Simulation summary

## chalcopyrite silver aluminum ditelluride, gap: HSE06, wavelength: 334, period: 90, width: 27, height: 137
r2SCAN with the gap of HSE06, with independent particles results
n_film(334 nm): 3.43
imaginary refractive index k of the film at 334 nm: 1.16